Calculations on LiBi2NbO6 (Pm) with GGA-PBE (remark: doubtful: it includes the strain energy of another functional's geometry) yield a heat of formation of -1.77 eV/atom.

With GGA-PBEsol, we obtain for CsPbCl₃ (No. 62) a heat of formation of -1.57 eV/atom.

Calculations on MnAu₂ (No. 139) with MACE-MPA-0 (machine-learned potential) yield a heat of formation of -0.14 eV/atom.

With GGA-PBEsol, we obtain for HfNb2CN2 (P-3m1) a heat of formation of -1.30 eV/atom.

Calculations on Pd₂Au₃ (No. 12) with PET-OMat-S (machine-learned potential) yield a heat of formation of -0.10 eV/atom.

With MACE-MPA-0 (machine-learned potential), we obtain for YSc2Al2GaN6 (C2) a heat of formation of -1.22 eV/atom.

Calculations on ZnScAlO₄ (No. 74) with r²SCAN yield a heat of formation of -2.99 eV/atom.

Experiment gives BiBr3 (P21/c) a formation enthalpy of -276.1 kJ/mol (298 K). With DFT-LDA, we obtain for BiBr₃ (No. 12) (remark: doubtful: it includes the strain energy of another functional's geometry) a heat of formation of -1.01 eV/atom.

Calculations on Sn3Si3Ge2 (P1) with DFT-LDA (remark: doubtful: it includes the strain energy of another functional's geometry) yield a heat of formation of 0.22 eV/atom.

With GGA-PBEsol, we obtain for Pb₃ZrHfTiO₉ (No. 6) a heat of formation of -2.53 eV/atom.

Calculations on Pb₂SeTe (No. 166) with PET-OMAD-S (machine-learned potential) yield a heat of formation of -0.45 eV/atom.

With MACE-MPA-0 (machine-learned potential), we obtain for RbAlGeO4 (P63) a heat of formation of -2.42 eV/atom.

With GGA-PBE, we obtain for MoReSe₄ (No. 8) (remark: doubtful: it includes the strain energy of another functional's geometry) a heat of formation of -0.37 eV/atom.

With PET-MAD-S 1.6 (machine-learned potential), we obtain for TaNbN (No. 1) a heat of formation of -1.06 eV/atom.

Calculations on PdPt3Ge4 (Pm) with GGA-PBE (remark: doubtful: it includes the strain energy of another functional's geometry) yield a heat of formation of -0.45 eV/atom.

With SevenNet-0 (machine-learned potential), we obtain for Cs₂GaBSe₆ (No. 4) a heat of formation of -0.69 eV/atom.

With SevenNet-0 (machine-learned potential), we obtain for CdMg3ZnO5 (Cm) a heat of formation of -2.08 eV/atom.

Calculations on an ultrathin sheet of NbWTe₄ (No. 8) (1 layer) with rVV10 yield a heat of formation of -0.05 eV/atom.

Calculations on Mg3CdO4 (P3m1) with AM05 yield a heat of formation of -2.18 eV/atom.

Calculations on Si₄C₃Ge (No. 8) with PET-OMAD-S (machine-learned potential) yield a heat of formation of 0.15 eV/atom.

With DFT-LDA, we obtain for HfZrO₄ (No. 14) (remark: doubtful: it includes the strain energy of another functional's geometry) a heat of formation of -3.90 eV/atom.

Calculations on Sr₂ZrTiO₆ (No. 83) with GGA-PBEsol yield a heat of formation of -3.32 eV/atom.

Calculations on Ga₄AlP₅ (No. 160) with r²SCAN (remark: doubtful: it includes the strain energy of another functional's geometry) yield a heat of formation of -0.56 eV/atom.

Calculations on TaNb₃O₈ (No. 12) with GGA-PBEsol (remark: doubtful: it includes the strain energy of another functional's geometry) yield a heat of formation of -2.62 eV/atom.

Calculations on GeSi₉ (No. 119) with GGA-PBE (remark: doubtful: it includes the strain energy of another functional's geometry) yield a heat of formation of 0.01 eV/atom.

With MACE-MPA-0 (machine-learned potential), we obtain for KNa2Nb3O9 (P3m1) a heat of formation of -2.58 eV/atom.

With PET-OMat-S (machine-learned potential), we obtain for an ultrathin sheet of CdZnCl₄ (No. 12) (1 layer) (remark: doubtful: it includes the strain energy of another functional's geometry) a heat of formation of -1.26 eV/atom.

With r²SCAN, we obtain for ScInN₂ (No. 10) (remark: doubtful: it includes the strain energy of another functional's geometry) a heat of formation of -1.04 eV/atom.

With MACE-MPA-0 (machine-learned potential), we obtain for Cu2InGaO4 (P-3m1) a heat of formation of -1.33 eV/atom.

Calculations on In2Ga4As5Sb (Cm) with PBE+D3(BJ) (remark: doubtful: it includes the strain energy of another functional's geometry) yield a heat of formation of -0.18 eV/atom.

With PBE+D3, we obtain for Ga6P2NAs3 (P31m) a heat of formation of -0.33 eV/atom.

Calculations on Rb₂Pd₃Se₄ (No. 70) with GGA-PBE yield a heat of formation of -0.73 eV/atom.